Calculated properties

Formula	Symmetry	Case	Theory	Remark	Result
amorphous Ga-Zn oxide (Ga:Zn = 2:1)	-	H atom (neighbours Ga at 1.67 Å (which has 4 O), Zn at 1.86 Å (4 O); nearest O at 2.43 and 2.50 Å) at an O vacancy holding one H (charge 0; as H on metal; the missing O was bonded to 2 Ga and 2 Zn; nearest metals Ga at 1.8 Å, Ga at 2.0 Å, Zn at 2.1 Å, Zn at 2.7 Å and Zn at 2.8 Å)	LAK on r2SCAN geometries	not checked against measurements; a learned potential made the glass; this form is never the stable one in HSE06	isotropic ¹H hyperfine coupling 159 MHz; principal ¹H hyperfine value (smallest in size) 154 MHz; principal ¹H hyperfine value (middle in size) 157 MHz; principal ¹H hyperfine value (largest in size) 165 MHz
Au diffusion in Rh (bulk)	-	-	DFT-r2SCAN	this method missed its lab check	migration barrier of the pair of substitutional Au and a vacancy on Rh sites 1.88 eV
shorted capacitor of wurtzite Al0.67Sc0.33N (0001) on Ti-ended TiN(111) and under W(110)	-	8 cation planes thick, ordered alloy with zigzag chains of the rarer cation, rock-salt TiN and bcc W strained to fit the film, abrupt single-domain model, polarized toward the top interface, at the interface that the polarization points away from	r2SCAN+rVV10	not checked against measurements; the bottom electrode is strained by up to 5.6%	areal density of contacts from the film's N to the electrode's Ti 25.3 per nm²; shortest length of contacts from the film's N to the electrode's Ti 2.22 Å; mean length of contacts from the film's N to the electrode's Ti 2.30 Å; areal density of contacts from the film's Al to the electrode's Ti 14.5 per nm²; shortest length of contacts from the film's Al to the electrode's Ti 2.63 Å; mean length of contacts from the film's Al to the electrode's Ti 2.87 Å
amorphous oxide of In and Zn in the atomic ratio 1:1	-	O atom (bonded to 2 In and 2 Zn; 3.52 Å from the defect) at an O vacancy holding two H (charge 0; as two H on metals; the missing O was bonded to 3 In and 1 Zn; nearest metals Zn at 1.9 Å, In at 2.1 Å, In at 2.2 Å, In at 2.8 Å and In at 3.0 Å)	HSE06 on r2SCAN geometries	such values missed their lab check; a learned potential made the glass	quadrupole coupling C_Q of ¹⁷O 2.81 MHz
amorphous In-Ga-Zn oxide (In:Ga:Zn = 1:3:6)	-	Ga atom (bonded to 4 O; 2.78 Å from the defect) at an O vacancy (charge +2; the missing O was bonded to 1 Ga and 2 Zn; nearest metals Zn at 1.8 Å, Ga at 2.4 Å, Zn at 2.5 Å, Zn at 2.7 Å and Ga at 2.8 Å)	HSE06 on r2SCAN geometries	such values missed their lab check; a learned potential made the glass; includes a lasting rearrangement of the glass	quadrupole coupling C_Q of ⁷¹Ga 12.3 MHz
TiN(111), with a full layer of NH in the places of the next N	-	F atom (in F4S, which has no bond to the surface; bonded to S; one of 2 alike) of reacted SF6 (split into F4S (with no bond to the surface) and 2 × F (on Ti)), coverage 1.08 per nm²	PBEsol ΔSCF on r2SCAN+rVV10 geometries	not checked against measurements; an idealized termination; other products may be lower; a charge-transfer final state, so the main line may lie higher	core-level F 1s binding-energy shift (relative to F bonded to S in gaseous SF6, after adding the adsorbate-free surface's work function) -4.76 eV
glassy In₂O₃	-	In atom (bonded to 5 O; 2.58 Å from the defect) at interstitial H (charge -1; as a hydroxyl; nearest metals In at 2.5 Å, In at 2.6 Å, In at 2.6 Å, In at 2.7 Å and In at 3.0 Å)	DFT-r2SCAN	such values missed their lab check, which had only other elements; a learned potential made the glass; it may ionize in a larger cell; metals trap two of the electrons, and in HSE06 such forms are almost never as stable as charge +1; includes a lasting rearrangement of the glass	quadrupole coupling C_Q of ¹¹⁵In 186 MHz; field-gradient asymmetry η 0.47
β-gallium sesquioxide	C2/m	S atom occupying an O lattice site complexed with a S atom occupying an O lattice site, charge +1, spin 1/2, on the O site with 3 Ga at a mean 1.91 Å and the O site with 3 Ga at a mean 1.91 Å, about Ci symmetry, nucleus: O with 3 Ga at 1.84 to 1.93 Å, 3.15 Å from the atom with the most spin, mean of 2 alike	r2SCAN on HSE06 geometries	this charge is never the stable one; in a test radical the isotropic part was over 25% off the all-electron value	isotropic ¹⁷O hyperfine coupling a -24.4 MHz; axial ¹⁷O hyperfine coupling b (A∥ = a + 2b) -4.76 MHz
reaction Ru(EtCp)2(g) + Al(C2H5)3(g) → RuAl(s) + 11/6 EtCpH(g) + 7/2 C2H4(g) + 1/6 CH4(g)	-	EtCpH: 1-ethylcyclopentadiene	CCSD(T) with measured sublimation enthalpies and rev-vdW-DF2's formation energy of the solid	-	reaction enthalpy at 298 K 1.63 eV
bare (010) surface of α-MoO₃	-	ligand transfer O* + SOBr2 → O-SOBr* + Br*, which hands Br to a top Mo atom (originally bonded to 6 O), lateral cell area of 1.29 nm²	r2SCAN+rVV10	the slab may be too thin	zero-point correction to the activation barrier (from the adsorbed state) -0.01 eV; zero-point correction to the transition-state energy (relative to the separated reactants) 0.01 eV; zero-point correction to the adsorption energy before reaction 0.02 eV; zero-point correction to the reaction energy (from the separated reactants to the product) 0.03 eV
gaseous LaCl3(CO)	-	name: carbonyltrichlorolanthanum	ωB97M-V//ωB97X-D3(BJ)	-	Cl 3p share of the orbital emptied by vertical ionization 96 %; root-mean-square radius of the orbital emptied by vertical ionization 2.7 Å
HI adsorbed on Ru(0001) precovered with 1.9 (Cp) per nm²	-	1.59 nm² cell	rev-vdW-DF2	-	shortest bond from adsorbate I to surface Ru 2.70 Å; I-H bond length within the adsorbate 1.77 Å
[Ag(C₂H₃O₂)₂(H₂O)]⁻ dissolved in water	-	T-shaped, singlet, ligand bound by 2 carboxyl O; ligand, in any protonation state: acetate	B3LYP-D4/C-PCM with 12 explicit outer waters	-	mean bond length from Ag to the ligand's carboxyl O 2.199 Å; mean bond length from Ag to water 2.596 Å; number of hydrogen bonds donated to the outer waters 2; number of hydrogen bonds accepted from the outer waters 8
short-circuited TiN(111)/Hf₀.₅Zr₀.₅O₂(001)/TiN(111) capacitor with a polar Pca2_1 film and Ti-terminated electrodes	-	8 cation planes thick, ordered alloy, rock-salt TiN strained to fit the film, single domain, polarization counted from cubic fluorite, with Si in place of all the outermost cations at its top interface, polarized away from the top interface	LDA on r2SCAN+rVV10 geometries	not checked against measurements; an interface reacted; the film became distorted at an interface; the reference film became distorted at an interface	shift of the top interface's electron barrier from the stoichiometric interface's 0.58 eV
amorphous oxide of Ga and Zn in the atomic ratio 5:1	-	Ga atom (bonded to 4 O; 3.33 Å from the defect) at an O vacancy holding two H (charge 0; as two H on metals; the missing O was bonded to 2 Ga and 1 Zn; nearest metals Ga at 1.7 Å, Ga at 1.9 Å, Zn at 2.0 Å, Ga at 3.0 Å and Ga at 3.2 Å)	HSE06 on r2SCAN geometries	such values missed their lab check; a learned potential made the glass	quadrupole coupling C_Q of ⁷¹Ga 22.1 MHz
a (101) superlattice of rutile TiO2 and HfO2	-	3 and 1 cation planes in turn, stress-free, space group P21/c, the ideal rutile cell's axes	r2SCAN+rVV10	not checked against measurements; the rutile cell can't hold a distortion that may lower it	lattice constant a 4.636 Å; lattice constant b 4.653 Å; lattice constant c 3.021 Å; volume per formula unit 32.58 Å³; largest deviation of a cell angle from 90° 0.2 degrees
diffusion of the pair of substitutional Ni and a vacancy on Si sites in bulk C54 TiSi2	-	-	DFT-PBEsol	not checked against measurements	migration barrier 0.80 eV
SiO₂(101) (α-cristobalite, 4.9 single silanols/nm²)	-	gain peak (mostly the O-H stretch of weakly hydrogen-bonded OH bonded to Si; the lower in wavenumber of 2 such) in the infrared difference spectrum (after less before, reacting groups only, field normal to the surface, 20 cm-1 line width) of the step Ta-O-H* + HfCl4 → Ta-O-HfCl3* + HCl (earlier: TaCl5 binds at O-H and loses Cl as HCl, then H2O replaces the grafted group's Cl with OH, releasing HCl (four times)), lateral cell size 1.6 nm²	r2SCAN+rVV10	not checked against measurements; the product may have lower forms	infrared intensity gained (per cell, as that of one line of the same height) 14 km/mol
zincblende carborundum	-	Sc atom occupying a Si lattice site, net magnetization 1 μB (q = 0), 0 μB (q = -1)	DD-r2SCAN	such values missed their lab check	relaxation energy (charge 0, from the geometry of charge -1) 0.44 eV; Huang Rhys factor (charge 0, from the geometry of charge -1) 8.1; effective phonon energy (charge 0, along the 0/-1 configuration coordinate) 48 meV; relaxation energy (charge -1, from the geometry of charge 0) 0.52 eV; Huang Rhys factor (charge -1, from the geometry of charge 0) 9.3; effective phonon energy (charge -1, along the 0/-1 configuration coordinate) 51 meV
dangling-bond C adatom (over second-layer C, Si3 backbonds) near SiO₂/4H-SiC on the polar faces	-	0.5 Å into the amorphous SiO2 from interface 1, the Si face, (0001), of 4H-SiC against SiO2, total charge 0, reaction: C• + HF → C-F + H	LC-ωPBE	one path at one site in one model; an end point may not be fully relaxed; not checked against measurements	reaction energy from separated reactants to separated products 1.16 eV
the reaction SiH4* + Cl* → SiH3* + HCl* on Si-terminated PtSi(011) (axes b < a < c) precovered with 6.3 Cl per nm²	-	1.58 nm² cell	RPBE//rev-vdW-DF2	only an estimate, as no saddle converged	energy of the transition state less that on the clean surface, both relative to the gas 1.63 eV
bare monoclinic HfO2(-111)	-	F atom (bonded to 2 Hf of the surface; F-surface Hf 2.11 to 2.14 Å) of the adsorbed product of the step WF5* → WF4* + F* (earlier: WF6 dissociates at its bond to F), coverage 0.76 per nm²	PBEsol ΔSCF on r2SCAN+rVV10 geometries	its lab check passed, but had no case like this; the product may have lower forms	core-level F 1s binding energy (from the vacuum level of the adsorbate-free surface, calibrated to one measured line) 690.43 eV
reaction ScCp3* → Sc(cyclo[CCHCHCHCH])Cp2* + H* on Al/Sc-terminated Al3Sc(111) precovered with 6.9 CH3 per nm²	-	simulation cell of 2.03 nm² in the surface plane	harmonic transition-state theory on RPBE//rev-vdW-DF2	the surface itself rearranges; the layer rearranges into a higher form than its reference, and a lower one may exist; may be too fast, as any rise to the separated fragments isn't counted; the reactant is unbound in this method, so this means little	log10 of the forward rate constant in s⁻¹ (200 °C) -11.5; log10 of the forward rate constant in s⁻¹ (300 °C) -7.5; log10 of the forward rate constant in s⁻¹ (400 °C) -4.6
layered hexagonal (held flat) GaN with Ca on 16.7% of the cation sites and Si on 16.7% of the cation sites	-	clamped to the wurtzite phase's (0001) plane at 0% biaxial strain, one quasi-random Ga32Ca8Si8N48 cell	DFT (LDA)	the same calculation in HSE06 missed its lab check	calculated band gap (counting any defect levels) 1.26 eV
Al(C₂H₅)₂* + ZrF₄* → Al(C₂H₅)₂F* + ZrF₃* over Al-terminated ZrAl₃(110) in the D0_23 structure	-	-	rev-vdW-DF2	a reactant or product has no intact minimum	Zr-F distance in the transition state (breaking bond) 3.14 Å; Al-F distance in the transition state (forming bond) 1.94 Å; magnitude of the transition state's imaginary frequency (rigid slab) 16 cm-1; net Bader charge on the adsorbate in the transition state -1.38 e
diamond cubic Si	Fd-3m	In on Si's site next to interstitial O, net spin 1 μB at charge 0 and 0 μB at charge -1	DFT-HSE06	the pair isn't bound at some charges; such energies were too low in their lab check	vertical emission energy if radiative (electron capture at charge 0) 0.43 eV; vertical photoionization energy (hole release from charge 0) 0.71 eV
wurtzite-phase Al₀.₆₇Sc₀.₃₃N(0001) layer between two platinum (111) contacts held at the same potential	-	8 cation planes thick, ordered alloy with zigzag chains of the rarer cation, fcc Pt strained to fit the film, abrupt single-domain model, polarized from bottom to top, with one N vacancy in the layer of cation plane 2 from the bottom, one per 55 Å², neutral cell, planes counted from the interface that the polarization points away from	r2SCAN+rVV10	not checked against measurements	density of states at the Fermi level in cation plane 7 0.010 per eV per cation; density of states at the Fermi level in cation plane 8 0.018 per eV per cation
Ni(iPr-amd)2 adsorbed on Al-terminated NiAl(100)	-	iPr-amd: N,N'-diisopropylacetamidinate	rev-vdW-DF2	an adsorbed state has a lower form, perhaps behind a barrier; some starts fell apart, so it may be short-lived	zero-point energy change on adsorption -0.02 eV; net Bader charge on the adsorbate -0.17 e; work function change on adsorption (one adsorbate per 1.49 nm²) -0.71 eV; highest harmonic wavenumber of the adsorbate 3063 cm-1
P21/c monoclinic phase of HfO₂ with La dopants on 6.25% of cation sites and V co-dopants on 6.25%	-	zero pressure, one Hf₂₈La₂V₂O₆₄ SQS	r2SCAN+rVV10	-	mean static permittivity (at fixed strain) 20.6; lowest principal static permittivity (at fixed strain) 15.9; middle principal static permittivity (at fixed strain) 21.7; highest principal static permittivity (at fixed strain) 24.3
HCl-mediated Ge–O cleavage of Ge(OH)F₂-OSiH₃ in water (cluster model for the oxide of SiGe)	-	associative route in 1 M pre-associated etchant with 3 extra explicit solvent waters	PBE0-D3(BJ)/SMD//B3LYP-D4	this method missed its lab check; another path, with a much lower barrier, may be taken instead	Gibbs energy barrier at 25 °C (largest rise from the reactants or any minimum reached first) 33.5 kJ/mol; log10 of the Eyring rate per bond in s⁻¹ (25 °C, 1 mol/L of preassociated etchant) 6.9
Al on Ga's site with added H near the interface of amorphous Al2O3 on β-Ga2O3(-201)	-	distance into β-Ga₂O₃ from interface 1: 7.0 Å	HISS	one site in one model; its depth differs with its charge; not checked against measurements	passivation reaction energy (negative if exothermic) exchanging atoms with H2 molecules (Fermi level at mid-gap of β-Ga2O3) -1.03 eV
substitutional Ta on the Si sublattice at the (211) twin boundary in C11b WSi₂	-	most open Si substitutional site, solute coverage 1/0.85 nm⁻²	DFT-r2SCAN	not checked against measurements	segregation energy from a substitutional site in bulk WSi2 (negative if bound) -3.10 eV